Ge₃Sn₂SiN₈ (space group R3̄m, no. 166) by PET-OMAD-S (machine-learned potential) => aggregate shear-wave velocity VS 4.586 km/s, Debye temperature derived from elastic moduli 686.5 K